Computed values

- an O vacancy near the interface of amorphous SiO2 on monolayer MoS2, 7.5 Å into the amorphous SiO2 from interface 1, at a site bonded to 2 Si, Fermi level at the VBM of monolayer MoS2, against O2 molecules: r²SCAN+rVV10 (remark: one site in one model; includes a wider rearrangement of the stack; not converged with the cell's size; not checked against measurements) E_form(q = +2) 6.44 eV
- MoF adsorbed on F-precovered (5.9 nm⁻²) Si-terminated Mo₃Si(110), supercell area of 1.35 nm²: optB88-vdW//rev-vdW-DF2 (remark: the same calculation in rev-vdW-DF2 missed its lab check on clean surfaces; the layer rearranges into a higher form than its reference, and a lower one may exist) formation energy w.r.t. Mo(s) + HF(g) + H₂(g) 0.20 eV, change in adsorbate binding energy from the clean surface (positive = weakened, negative = strengthened) 0.74 eV
- interstitial O near the interface of monoclinic HfO2(001) on amorphous SiO2, 0.3 Å into the monoclinic HfO2 from interface 2, bonded to 2 O at charge +2, bonded to 2 Hf + 1 Si at charge -2, Fermi level at the VBM of monoclinic HfO2, against O2 molecules: HSE06 hybrid DFT (remark: one site in one model; the defect moves or rebonds away from this site; its depth differs with its charge; not checked against measurements) E_form(q = +1) -0.97 eV
- O-site F in amorphous Ga-Zn mixed oxide ([Ga]:[Zn] = 1:5), O site originally coordinated by Ga (1.87 Å) and three Zn (2.02, 2.03, 2.12 Å), EF at the CBM, referenced to ½F₂ and ½O₂: HISS (remark: a learned potential made the glass; not checked against measurements; one site in one model; includes a lasting rearrangement of the glass) E_form, charge state +1 -0.57 eV
- Hf(HCl)(NH2)Cp2Cl adsorbed on Hf/N-terminated HfN(100): r²SCAN+rVV10//rev-vdW-DF2 (remark: the same calculation in rev-vdW-DF2 missed its lab check; an adsorbate's ring lies on the surface, and has nearly left its metal; some starts fell apart, so it may be short-lived) formation energy with Hf(s), CH₄(g), HCl(g), NH₃(g) and H₂(g) as reference species 4.99 eV
- CN adsorbed on Ru/Si-terminated CsCl-type RuSi(110) precovered with 14.4 Si per nm², 0.97 nm² cell: r²SCAN+rVV10//rev-vdW-DF2 (remark: the same calculation in rev-vdW-DF2 missed its lab check on clean surfaces; the surface itself rearranges; an adsorbed state may be short-lived) formation energy taking CH₄(g), NH₃(g) and H₂(g) as reference states 3.02 eV, change in adsorbate binding energy from the clean surface (positive = weakened, negative = strengthened) 0.08 eV
- near-interface P vacancy, Al₂O₃ on In-terminated (001) InP, 1.9 Å into the InP from interface 2, the lower cation-terminated (001) face of InP against Al2O3, at a site bonded to 4 In, Fermi level at the VBM of InP, against black P: HSE06 hybrid DFT (remark: one site in one model; the defect moves or rebonds away from this site; includes a wider rearrangement of the stack; not checked against measurements) E_form(q = +3) -1.94 eV, E_form(q = +2) -0.82 eV, E_form(q = +1) 0.15 eV
- Al(CH₃)₂* on Al/Ir-terminated IrAl(110) precovered with 2.9 CH₂CHCH₂/nm², supercell area of 1.02 nm²: r²SCAN+rVV10//rev-vdW-DF2 (remark: the same calculation in rev-vdW-DF2 missed its lab check on clean surfaces) formation energy w.r.t. Al(s) + CH₄(g) + H₂(g) -0.59 eV, change in adsorbate binding energy from the clean surface (positive = weakened, negative = strengthened) 0.05 eV
- Ta(NH2)Cp(CO)2 adsorbed on N-terminated ε-TaN(10-11): rev-vdW-DF2 (remark: this method missed its lab check) formation energy with Ta(s), CH₄(g), H₂O(g), NH₃(g) and H₂(g) as reference species 3.69 eV
- NH2 adsorbed on Al/Ni-terminated NiAl(110) precovered with 6.4 NH per nm², 0.94 nm² cell: RPBE//rev-vdW-DF2 (remark: the same calculation in rev-vdW-DF2 missed its lab check on clean surfaces) ΔEf [NH₃(g)/H₂(g) reference] 0.11 eV, change in adsorbate binding energy from the clean surface (positive = weakened, negative = strengthened) 0.09 eV
- Cl on O's site in amorphous Ga-Zn oxide (Ga:Zn = 1:2), at an O site originally bonded to Ga at 1.86 Å, Ga at 1.88 Å, Zn at 1.96 Å, Fermi level at the conduction band minimum, against ½Cl2 and ½O2: r2SCAN meta-GGA (remark: a learned potential made the glass; not checked against measurements; one site in one model; includes a lasting rearrangement of the glass) E_form, charge state +1 1.98 eV
- atomic N adsorbed on Mo(110) precovered with 4.5 N(CH3)2 per nm², 1.12 nm² cell: optB88-vdW//rev-vdW-DF2 (remark: the same calculation in rev-vdW-DF2 missed its lab check on clean surfaces) ΔEf [NH₃(g)/H₂(g) reference] -1.00 eV, change in adsorbate binding energy from the clean surface (positive = weakened, negative = strengthened) 0.01 eV
- CoCl adsorbed on I-precovered (6.3 nm⁻²) Si-terminated CoSi₂(111), supercell area of 1.12 nm²: RPBE//rev-vdW-DF2 (remark: the same calculation in rev-vdW-DF2 missed its lab check on clean surfaces; the layer has a lower arrangement that the search missed) formation energy w.r.t. Co(s) + HCl(g) + H₂(g) -0.30 eV, change in adsorbate binding energy from the clean surface (positive = weakened, negative = strengthened) 0.65 eV
- missing Si atom close to the SiO₂/Si(111) heterointerface, distance to interface 1: 1.9 Å, within Si, site coordination: 4 Si, Fermi level: Si VBM, reference phase: Si: HISS (remark: one site in one model; a nearby site is lower; a lower state of another sort isn't counted; not checked against measurements) E_form(q = 0) 3.84 eV, E_form(q = -1) 5.09 eV
- an As vacancy near the interface of pseudomorphic In0.5Al0.5As on In0.5Ga0.5As(001), 6.6 Å into the In0.5Ga0.5As from interface 1, at a site bonded to 2 Ga + 2 In, Fermi level at the VBM of In0.5Ga0.5As, against grey As: r2SCAN meta-GGA (remark: one site in one model; not checked against measurements) E_form(q = +3) 3.30 eV, E_form(q = +1) 2.26 eV, E_form(q = 0) 2.77 eV, E_form(q = -2) 4.10 eV
- SiH₂Cl on dmap-precovered Ni/Si-terminated NiSi(111) (1.9 dmap/nm²), 1.54 nm² cell, dmap: 1-dimethylamino-2-propoxide: r²SCAN+rVV10//rev-vdW-DF2 (remark: the same calculation in rev-vdW-DF2 missed its lab check on clean surfaces; the layer has a lower arrangement that the search missed) formation energy taking SiH₄(g), HCl(g) and H₂(g) as reference states -1.79 eV
- F interstitial in amorphous In-Ga-Zn-O (In:Ga:Zn = 1:1:2), site where it relaxes to a fluoride ion in charge state -1, d(F–Zn) = 1.95, 2.47 Å, d(F–Ga) = 2.00 Å, EF = E_CBM, μ_F = ½E(F₂): r2SCAN meta-GGA (remark: a learned potential made the glass; not checked against measurements; one site in one model) E_form, charge state -1 -2.87 eV
- missing oxygen atom in amorphous In-Ga-Zn oxide with In, Ga and Zn in the atomic ratio 10:1:1, averaged over 4 sites with 3 In neighbours around the O site, EF at the CBM, relative to ½O₂: HSE06 hybrid DFT (remark: a learned potential made the glass; not checked against measurements) E_form, charge state +2 2.06 eV
- cyclo[C(CH₃)(SiCl₂)CHCHCHCH](ads) on HfSi(210) (Si-terminated, axis convention b < c < a): optB88-vdW//rev-vdW-DF2 (remark: the same calculation in rev-vdW-DF2 missed its lab check) formation energy (gas-phase reference states: CH₄, SiH₄, HCl, H₂) 2.55 eV
- CHCCHCCHC/Rh(100): optB88-vdW//rev-vdW-DF2 (remark: the same calculation in rev-vdW-DF2 missed its lab check) ΔEf [CH₄(g)/H₂(g) reference] 5.79 eV
- interstitial O near the a-HfO₂/a-In₃GaZn₂O₈ interface, 4.3 Å into the amorphous In3GaZn2O8 from interface 2, bonded to 2 In + 2 Zn at charge +2, bonded to 3 In + 1 Zn at charge -2, Fermi level at the VBM of amorphous In3GaZn2O8, against O2 molecules: r2SCAN meta-GGA (remark: one site in one model; includes a wider rearrangement of the stack; not converged with the cell's size; not checked against measurements) E_form(q = -1) 1.58 eV, E_form(q = -2) 1.83 eV
- Ru(CO) adsorbate on the Al/Ru-terminated RuAl(110) facet: rev-vdW-DF2 (remark: this method missed its lab check; some starts fell apart, so it may be short-lived) ΔE_form (ref. Ru(s), CH₄(g), H₂O(g), H₂(g)) 2.51 eV
- Ir(cyclo[C(CH₂)CHCHCHCH])(1,3-chd) on the Ir(100) surface, chd: 1,3-cyclohexadiene: rev-vdW-DF2 (remark: this method missed its lab check; an adsorbate's ring lies on the surface, and has nearly left its metal) formation energy w.r.t. Ir(s) + CH₄(g) + H₂(g) 8.21 eV
- CHOH adsorbed on Ru(0001) precovered with 2.9 PF3 per nm², 1.02 nm² cell: r²SCAN+rVV10//rev-vdW-DF2 (remark: the same calculation in rev-vdW-DF2 missed its lab check on clean surfaces; an adsorbed state may be short-lived) formation energy taking CH₄(g), H₂O(g) and H₂(g) as reference states 1.19 eV
- Ge vacancy near the SiO₂/Si₀.₅Ge₀.₅(001) interface (Si₀.₅Ge₀.₅ strained to Si), 3.3 Å into Si₀.₅Ge₀.₅ from interface 2, 2 Ge/2 Si-bonded site, EF at VBM(Si₀.₅Ge₀.₅), Ge reservoir: HSE06 hybrid DFT (remark: one site in one model; not converged with the cell's size; not checked against measurements) E_form(q = +1) 3.77 eV
- gallium vacancy near the interface of Al₂SiO₅ with the (0001) surface of GaN, 1.5 Å into the GaN from interface 2, the N face, (000-1), of GaN against Al2SiO5, at a site bonded to 4 N, Fermi level at the VBM of GaN, against α-Ga: HISS (remark: one site in one model; a hybrid's energy for a metal is a doubtful reference; not checked against measurements) E_form(q = 0) 7.19 eV, E_form(q = -1) 9.01 eV, E_form(q = -2) 11.49 eV
- interstitial Si near the interface of Si4O5N2 on Si(001), 1.6 Å into the Si from interface 1, bonded to 5 Si at charge +2, bonded to 4 Si at charge -1, Fermi level at the VBM of Si, against Si: HSE06 hybrid DFT (remark: one site in one model; the defect moves or rebonds away from this site; not checked against measurements) E_form(q = +1) 2.88 eV, E_form(q = 0) 3.23 eV, E_form(q = -1) 4.66 eV
- hydrogen atom adsorbed on Al/Rh-terminated RhAl (110) with a prior H coverage of 13.8 per nm², supercell area of 1.01 nm²: RPBE//rev-vdW-DF2 (remark: the same calculation in rev-vdW-DF2 missed its lab check on clean surfaces) H₂(g)-referenced formation energy 0.07 eV, change in adsorbate binding energy from the clean surface (positive = weakened, negative = strengthened) 0.44 eV
- an O vacancy near the interface of HfO2/SiO2 on Si(001) (model 2), 3.1 Å into the amorphous HfO2 from interface 3, the second interface of SiO2 with HfO2, at a site bonded to 3 Hf, Fermi level at the VBM of Si, against O2 molecules: HISS (remark: one site in one model; not converged with the cell's size; not checked against measurements) E_form(q = +1) 5.02 eV
- SiCl₃ adsorbed on the CH₃-precovered Si-terminated NiSi₂(111) surface (3.5 CH₃/nm²), supercell area of 1.15 nm²: RPBE//rev-vdW-DF2 (remark: the same calculation in rev-vdW-DF2 missed its lab check on clean surfaces) formation energy taking HCl(g), SiH₄(g) and H₂(g) as reference states -2.06 eV, change in adsorbate binding energy from the clean surface (positive = weakened, negative = strengthened) 0.25 eV
- oxygen interstitial near the interface between monoclinic ZrO₂(001) and amorphous SiO₂, 4.1 Å into the amorphous SiO2 from interface 1, bonded to 2 Si at charge 0, bonded to 2 Si at charge -2, Fermi level at the VBM of monoclinic ZrO2, against O2 molecules: HISS (remark: one site in one model; includes a wider rearrangement of the stack; the defect moves or rebonds away from this site; not converged with the cell's size; its depth differs with its charge; not checked against measurements) E_form(q = -2) 8.07 eV
- Pt on Si's site near the interface of pseudomorphic Si0.75Ge0.25 on Si(001), 2.1 Å into the Si0.75Ge0.25 from interface 1, at a site bonded to 4 Si, Fermi level at the VBM of Si0.75Ge0.25, against fcc Pt and Si: HSE06 hybrid DFT (remark: one site in one model; a hybrid's energy for a metal is a doubtful reference; not checked against measurements) E_form(q = +2) 0.48 eV, E_form(q = +1) 0.29 eV, E_form(q = 0) 0.29 eV, E_form(q = -1) 0.94 eV, E_form(q = -2) 1.90 eV